DFT results

[PBEsol] wurtzite ZnO containing 8.33 at.% calcium relative to total cations, zero external stress, random alloy modelled by one Zn44Ca4O48 SQS (remark: not checked against measurements): static relative permittivity εr normal to c at constant strain = 9.56, static dielectric tensor component ε33 at fixed strain = 10.71